Ga-site Mn next to Ga-site B in wurtzite GaN (charge -1, spin 5/2, about C1 symmetry, nucleus: Ga with 4 N at 1.90 to 1.96 Å, 3.24 Å from the atom with the most spin) was studied in PBEsol on HSE06 geometries (remark: the isotropic part lacks core polarization), where its isotropic hyperfine parameter a(⁶⁹Ga) equals 13.6 MHz and its Ga-69 dipolar hyperfine constant A$_{dip}$ (A∥ = A$_{iso}$ + 2A_dip) equals 0.61 MHz.